Formula & Space group & System & Theory & Remark & Result \\
\hline
PdLaSb & P6$_3$/mmc & - & PBEsol & - & density of states within about 0.4 eV of the Fermi energy 0.417 states/eV per atom \\
Ag$_6$Ti$_2$HfMg$_3$ & Cmmm & - & LDA & - & density of states within about 0.4 eV of the Fermi energy 0.845 states/eV per atom; spin polarisation near the Fermi level 0.27 %; max. atomic spin moment m$_s$ 0.068 Bohr magnetons \\
MoNbO$_5$ & P4/nmm & - & PBEsol & - & density of states within about 0.4 eV of the Fermi energy 0.303 states/eV per atom \\
Mo$_6$Ta$_5$Nb & Immm & - & HSE06 & - & density of states within about 0.4 eV of the Fermi energy 0.641 states/eV per atom \\
MnCoFe & Pnma & uniaxial [010] strain of +1% & PBEsol & - & density of states within about 0.4 eV of the Fermi energy 1.248 states/eV per atom; elastic strain energy 1.763 meV atom⁻¹; uniaxial stress (+ tensile, − compressive) 5.399 GPa \\
V$_3$TaO$_8$ & R-3 & - & HSE06 & - & density of states within about 0.4 eV of the Fermi energy 0.146 states/eV per atom; spin polarisation near the Fermi level 100 %; max. atomic spin moment m$_s$ 1.229 Bohr magnetons \\
TiCu$_2$O$_4$ & Fd-3m & - & WC & - & density of states within about 0.4 eV of the Fermi energy 0.675 states/eV per atom; spin polarisation near the Fermi level -71.70 %; max. atomic spin moment m$_s$ 0.609 Bohr magnetons \\
Ni3C & Pnma & - & PBEsol & - & density of states within about 0.4 eV of the Fermi energy 0.672 states/eV per atom; ΔE (vs. R-3c phase) 19.32 meV atom⁻¹ \\
Ni2TeSe3 & Pm & - & MGGAC & - & density of states within about 0.4 eV of the Fermi energy 0.429 states/eV per atom \\
ScIn2SiTe2 & C2/c & at 1 GPa & SOGGA11 & - & density of states within about 0.4 eV of the Fermi energy 0.327 states/eV per atom \\
CoPtNi6Si8 & Pm & -3% biaxial strain in the (001) plane & LDA & - & density of states within about 0.4 eV of the Fermi energy 0.271 states/eV per atom \\
Pt$_3$SeS$_3$Te$_2$ & P3m1 & P3m1 ordered phase, 67% dissimilar pairs & OFR2 & - & density of states within about 0.4 eV of the Fermi energy 0.279 states/eV per atom \\
Pd$_2$Co & C2/m & alternating spin-up and spin-down (010) planes & PBEsol+SOC & - & density of states within about 0.4 eV of the Fermi energy 1.473 states/eV per atom; max. atomic spin moment m$_s$ 2.017 Bohr magnetons; magnitude of the largest atomic orbital magnetic moment 0.101 Bohr magnetons \\
Bi$_2$Cu$_4$AgNi$_5$ & Cm & fixed Ni$_5$AgCu$_4$Sn$_2$ cell & SOGGA & - & density of states within about 0.4 eV of the Fermi energy 0.556 states/eV per atom \\
TiHf$_3$Ba$_4$O$_{11}$ & P4mm & - & r2SCAN+rVV10 & - & density of states within about 0.4 eV of the Fermi energy 0.234 states/eV per atom \\
Cu5Al7 & Amm2 & - & PBEsol & - & density of states within about 0.4 eV of the Fermi energy 0.317 states/eV per atom \\
Lu$_2$Br$_5$ & P2$_1$/m & uniaxial [010] strain of +3%, laterally clamped & rev-vdW-DF2 & doubtful: the average over energy may be far from the value at the Fermi level itself, and can even change the other way & density of states within about 0.4 eV of the Fermi energy 0.373 states/eV per atom \\
W$_4$TiSe$_{10}$ & P-3m1 & - & GFN1-xTB (tight binding) & - & density of states within about 0.4 eV of the Fermi energy 0.569 states/eV per atom \\
Ag$_3$ZnCd$_6$Sr & Amm2 & external pressure of 2 GPa & PBEsol & - & density of states within about 0.4 eV of the Fermi energy 0.391 states/eV per atom \\
Cu6MnO8 & Fm-3m & - & LDA & - & density of states within about 0.4 eV of the Fermi energy 0.611 states/eV per atom; spin polarisation near the Fermi level -0.35 %; max. atomic spin moment m$_s$ 2.518 Bohr magnetons \\
Hf4TaS9Te & P3m1 & - & vdW-DF & - & density of states within about 0.4 eV of the Fermi energy 0.245 states/eV per atom \\
In$_4$Cu$_9$ & P-43m & external pressure of 5 GPa & PBEsol & - & density of states within about 0.4 eV of the Fermi energy 0.184 states/eV per atom \\
Co$_6$Nb$_6$Ta & R-3m & (10-10) plane strained biaxially by +1.5%, remaining dimensions unchanged & PBEsol & - & density of states within about 0.4 eV of the Fermi energy 1.120 states/eV per atom; elastic strain energy 9.648 meV atom⁻¹; average in-plane stress (tensile positive) 7.697 GPa \\
MnRuSr$_2$O$_6$ & P4/mcc & - & PBEsol & - & density of states within about 0.4 eV of the Fermi energy 0.488 states/eV per atom; spin polarisation near the Fermi level 20.25 %; max. atomic spin moment m$_s$ 2.417 Bohr magnetons \\